Calculated properties

| crystal | space group | case | method | remark | surface energy [J/m²] |
|---|---|---|---|---|---|
| strontium scandium iridium oxide (Sr2ScIrO6) | C2/m | (11-1) face | r²SCAN | - | 1.3 |
| AgGa intermetallic | Pnma | (010) face | RPBE | - | 0.3 |
| CuCrTeO6 | P42nm | (110) face | r2SCAN+U | - | 0.7 |
| rubidium copper selenide (RbCuSe4) | P212121 | (011) face | r2SCAN+rVV10 | - | 0.3 |
| ordered CdTe0.8S0.2 | Imm2 | (010) face | r2SCAN+rVV10 | - | 0.4 |
| ZrZn | Pm-3m | (111) surface | r²SCAN | - | 1.9 |
| HgCd2Te2Se | Cmc21 | (310) face | r2SCAN+rVV10 | - | 0.3 |
| CuGa7Si8O28 | P1 | (10-1) face | r²SCAN | may be polar | 1.1 |